{"formula": "Na replacing Pb at the 180° (100) DW in tetragonal-phase PbTiO3", "case": "a and b locked to those of SrTiO3, defect with q = -1 at (0, 0, 0) (non-polar parent cell, fractional), A_wall = 65 Å² per defect, flat-wall switching path", "xc": "r2SCAN on r2SCAN+rVV10 geometries", "remark": "not checked against measurements", "domain-wall motion barrier without the defect, for the same wall area [eV]": 0.331}